DFT results

With r2SCAN+rVV10, we obtain for the reaction SiH2Cl2(g) → SiHCl2* + H* (dissociative adsorption; SiHCl2 goes to the B atom and H to the Ge atom) at the two atoms of one dimer (bare Ge and bare B) on clean Ge(001)-2×1 (2.56 nm² cell) (remark: this method missed its lab check on barriers; a higher saddle may lie on the way; one fragment hasn't reached its own site; other bonds change too; the saddle covers only a later part of the step; the saddle covers only part of the step) a reverse reaction barrier of 1.00 eV.